DFT (r2SCAN) gives CoCuIrW [F-43m, no. 216] (at a pressure of 2 GPa) a magnetization M of 0.3 Bohr magnetons per atom.